Q: What does PBEsol give for orthorhombic Ag2CdGeS2Se2 [Fmm2, no. 42] (same cell size and shape as Ag2CdSnS2Se2)?
A: The lowest zone-center optical phonon frequency (negative if imaginary) is 38.20 cm⁻¹.

Q: What does r2SCAN give for GaAlB2As3P [Pm]?
A: The V/N is 18 Å^3/atom.

Q: What does PBEsol give for monoclinic MgCu2InGaS5 [Cm, no. 8]?
A: The modulus of rigidity (Hill average) is 26.75 GPa, the E_VRH is 71.71 GPa, the maximum zone-centre phonon frequency ω_max of the modelled cell is 386.7 cm⁻¹, the ΔH_mix relative to MgCu2In2S5 (Cm) and MgCu2Ga2S5 (Cm) is 3.075 meV atom⁻¹, the Poisson's ratio (Voigt–Reuss–Hill average) is 0.340 and the longitudinal sound velocity vl (polycrystalline) is 5.186 km/s.

Task: estimate the HSE06 result for tetragonal TaMoNb4W6 [I4/mmm, no. 139].
Answer: V/N 16 Å^3/atom

Q: What does M08-HX give for monoclinic La4Se3SCl4 [Pm, no. 6] (biaxial ε∥ = +1.2%, (001) plane)?
A: The calculated energy band gap is 4.4 eV.

Task: estimate the HSE06 result for orthorhombic MnCu2Al3 [Cmmm, no. 65] (remark: doubtful: it relaxed to a cell whose proportions differ from the given one's by over 8%).
Answer: E_form -0.2 eV/atom

Task: estimate the LDA result for monoclinic Tl4Pt2S2TeSe [Cm, no. 8] (remark: doubtful: it includes the strain energy of another functional's geometry).
Answer: E_form -0.3 eV/atom

Task: estimate the DD-RSH-CAM result for orthorhombic HfPbGe2O8 [Pmmm, no. 47].
Answer: calculated smallest direct gap 3.273 eV

Task: estimate the PET-MAD-S 1.6 (machine-learned potential) result for trigonal MgLuCuP2 [P3m1, no. 156].
Answer: lowest zone-center optical phonon frequency (negative if imaginary) 79.87 cm⁻¹, isotropic average of the lattice thermal conductivity tensor at 300 K 1.936 W m⁻¹ K⁻¹, lattice thermal conductivity κ⊥ (normal to c) at 300 K 2.328 W m⁻¹ K⁻¹, lattice thermal conductivity in the c direction at 300 K 1.152 W m⁻¹ K⁻¹ and mean phonon thermal conductivity κph at 300 K, excluding phonon-isotope scattering 1.950 W m⁻¹ K⁻¹

Q: What does B1WC give for tetragonal Hg2GeSiAs4 [I-4, no. 82] (ε_[001] = -2%, uniaxial)?
A: The E_strained − E_unstrained is 1.717 meV atom⁻¹ and the uniaxial stress (tension positive) is -1.063 GPa.

Task: estimate the HSE06 result for Hf3Ta2NbC6 [P-3m1].
Answer: average DOS within approximately ±0.4 eV of the Fermi level 0.233 states/eV per atom

Q: What does PET-MAD-S 1.6 (machine-learned potential) give for Zr4V4SnGe3 [I4mm]?
A: The aggregate shear-wave velocity VS is 2.559 km/s and the Debye temperature from elastic wave velocities is 328.4 K.

Task: estimate the PBEsol+U result for Zn3BiI3 [Pm].
Answer: direction-averaged hole mass mh (harmonic mean) 0.094 m_e

Q: What does r2SCAN+D3(BJ) give for trigonal ZnSc2GeO6 [P-3m1, no. 164]?
A: The V/N is 12 Å^3/atom.

Q: What does SCAN give for VMoPtNi [Pmmm]?
A: The calculated energy band gap is 0.0 eV.

Q: What does optB86b-vdW+SOC give for monoclinic Ni2B [C2/m, no. 12]?
A: The average DOS within approximately ±0.2 eV of the Fermi level is 0.463 states/eV per atom.

Task: estimate the HSE12 result for triclinic Ti4Ta4CrMo [P-1, no. 2] (biaxial ε∥ = -3.6%, (001) plane).
Answer: average DOS within approximately ±0.2 eV of the Fermi level 0.727 states/eV per atom, E_strained − E_unstrained 39.76 meV atom⁻¹ and mean in-plane stress (negative in compression) -10.95 GPa

Task: estimate the LDA result for tetragonal HfPd2Al [P4/mmm, no. 123] (remark: doubtful: it includes the strain energy of another functional's geometry).
Answer: E_form -0.8 eV/atom

Task: estimate the PBEsol result for arsenopyrite-type IrN2 (ε_[010] = -2.4%, uniaxial).
Answer: V/N 9 Å^3/atom

Task: estimate the r2SCAN result for orthorhombic ZrRuPtZn [Pmmm, no. 47].
Answer: E_form -0.7 eV/atom

Q: What does WC give for tetragonal MgLaPtGe2 [I-4m2, no. 119]?
A: The E_form is -0.8 eV/atom.

Q: What does r2SCAN give for tetragonal Hf2InAl [I-4m2, no. 119]?
A: The theoretical density is 10.17 g cm⁻³, the average nearest-neighbor distance ⟨dNN⟩ is 2.921 Å, the cell parameter a is 4.131 Å, the cell length c is 9.545 Å and the average Hf-site bond length (12 nearest neighbors) is 3.078 Å.

Task: estimate the PBEsol result for rhombohedral Pb5Ge2S5Se2 [R3m, no. 160].
Answer: E_form -0.5 eV/atom

Task: estimate the r2SCAN result for rhombohedral KLaS2 [R-3m, no. 166] (ε_[1-100] = -3%, uniaxial).
Answer: static k value 12

Task: estimate the HSE06+BSE result for trigonal Sc5YO9 [P3m1, no. 156].
Answer: index of refraction at 589 nm (excitons included) 2.211

Task: estimate the r2SCAN result for tetragonal LaRh2PtB [P4/mmm, no. 123].
Answer: V/N 16 Å^3/atom

Task: estimate the HSE06 result for Al3GaC2O2 [Fmm2].
Answer: V/N 11 Å^3/atom

Q: What does HSE06 give for tetragonal MgHgZn2Se4 [I-42m, no. 121]?
A: The me* is 0.14 m_e.

Q: What does PBEsol give for ZnGa2Se2Te2 [P1]?
A: The incompressibility is 38 GPa.

Task: estimate the PET-MAD-S 1.6 (machine-learned potential) result for rhombohedral Cd2Sn2ZnSe5 [R3m, no. 160].
Answer: V/N 30 Å^3/atom

Q: What does AM05 give for rhombohedral Ba3La4Se9 [R3, no. 146] (remark: doubtful: it includes the strain energy of another functional's geometry)?
A: The E_form is -2.0 eV/atom.

Task: estimate the PET-OMat-S+D3(BJ) (machine-learned potential) result for rhombohedral In2PbBr6 [R3, no. 146].
Answer: V/N 36 Å^3/atom